Computed values

Crystal; Space group; System; Method; Result
iridium monosilicide; Pnma; interstitial chlorine (Cl_{i}), a further low-energy defect structure, host Si shifted out of lattice positions, 2 Si and 3 Ir around the Cl atom, which lies 0.74 Å from the closest ideal Si site; r2SCAN; "lowest of the three local vibrational mode energies of Cl (host atoms fixed) 26 meV; energy quantum of the second-highest of the three localised chlorine vibrations with the host held fixed 36 meV; ħω_max of the three Cl modes (fixed host) 52 meV"
molybdenum phosphide; P-6m2; Cl_{i} migration, Cl replacing P by kick-out, maximum-energy transition state for long-range migration in all three dimensions, coordination of Cl: 3 P + 4 Mo, host P shifted off lattice sites; r2SCAN; "lower local-mode energy ħω_⊥ of chlorine transverse to the path (frozen host) 40 meV; vibrational quantum of Cl for the higher of two modes orthogonal to the reaction coordinate (rigid host) 63 meV"